When atomic oxygen on the cobalt/silicon-terminated (100) face of CoSi precovered with silicon at 15.4 atoms/nm² (1.17 nm² of surface per periodic cell) is calculated with rev-vdW-DF2 (remark: this method missed its lab check on clean surfaces), the formation energy referenced to gas-phase H₂O and H₂ is -1.41 eV and the ΔΔE_ads vs. clean surface (positive = weaker binding) is -0.96 eV.
When adsorbed Al(CH₃O)I on Al-terminated Al₃Ta(110) is calculated with RPBE//rev-vdW-DF2 (remark: the same calculation in rev-vdW-DF2 missed its lab check), the formation energy w.r.t. Al(s) + CH₄(g) + H₂O(g) + HI(g) + H₂(g) is -1.31 eV.
When atomic C adsorbed on Rh(111) precovered with 4.0 N per nm² (1.01 nm² cell) is calculated with rev-vdW-DF2 (remark: this method missed its lab check on clean surfaces; the layer rearranges into a higher form than its reference, and a lower one may exist), the formation energy referenced to gas-phase CH₄ and H₂ is 1.82 eV and the ΔΔE_ads vs. clean surface (positive = weaker binding) is 0.43 eV.
When adsorbed SiFCH₃ on Si-terminated tetragonal MoSi₂(112) is calculated with RPBE//rev-vdW-DF2 (remark: the same calculation in rev-vdW-DF2 missed its lab check), the E_f (vs. CH₄(g), SiH₄(g), HF(g), H₂(g)) is -0.82 eV.
We ran rev-vdW-DF2 on RuCl₂(CO)* on I-precovered Ru(0001), 4.9 I nm⁻² (1.02 nm² of surface per periodic cell) (remark: this method missed its lab check on clean surfaces) and found that its formation energy w.r.t. Ru(s) + CH₄(g) + H₂O(g) + HCl(g) + H₂(g) is 0.13 eV.
When COOH(ads) on Si-terminated TiSi₂(111), C54 phase is calculated with RPBE//rev-vdW-DF2 (remark: the same calculation in rev-vdW-DF2 missed its lab check), the E_f [H₂O(g)/CH₄(g)/H₂(g) reference] is 2.57 eV.
We ran HSE06 on H_i in the interfacial region of Al₂O₃ on Si(001) (6.4 Å into the amorphous Al2O3 from interface 2, the lower (001) face of Si against Al2O3, bonded to 1 O at charge +1, bonded to 2 Al at charge -1, Fermi level at the VBM of Si, against H2 molecules) (remark: one site in one model; not checked against measurements) and found that its ΔHf (q = +1) is -0.33 eV and its ΔHf (q = -1) is 1.50 eV.
We ran HSE06 (relaxed in HSE06) on a substitutional chlorine impurity (Cl_O) in low-density (5.24 g cm⁻³) amorphous InGaZnO₄ (site: O, original coordination: 2 Ga (1.86, 1.90 Å) + 2 Zn (2.03, 2.27 Å), Fermi level: CBM, reference states: ½Cl₂ and ½O₂) (remark: a learned potential made the glass; not checked against measurements; one site in one model; the ion has left its site, so it's more like an interstitial near a neutral vacancy; a lower form of another sort isn't counted) and found that its charged-state formation energy (q = -1) is 2.49 eV.